[PBEsol+D3(BJ)] RbCl3 [R-3m, No. 166]: formation energy from the elements = -1.16 eV atom⁻¹
[DFT-HSE06] Ti4VIn3 [I4/mmm, No. 139]: formation energy from the elements = -0.15 eV atom⁻¹
[r2SCAN+rVV10] Mo2RhS2Se4 [P3m1, No. 156]: formation energy from the elements = -0.55 eV atom⁻¹
[MACE-MPA-0+D3(BJ) (machine-learned potential)] AgH4WNTe4 [I-4, No. 82]: formation energy from the elements = -0.13 eV atom⁻¹
[MACE-MPA-0 (machine-learned potential)] ScPt2Si2 [I4/mmm]: formation energy from the elements = -0.92 eV atom⁻¹
[PET-MAD-S 1.6 (machine-learned potential)] NaTlGeF6 [F-43m, No. 216]: formation energy from the elements = -2.70 eV atom⁻¹
[r2SCAN+D3(BJ)] TiMo3SSe7 [Pm, No. 6]: formation energy from the elements = -0.85 eV atom⁻¹
[vdW-DF-cx] Cd2GeSe4 [I-42m] (remark: doubtful: it includes the strain energy of another functional's geometry): formation energy from the elements = -0.39 eV atom⁻¹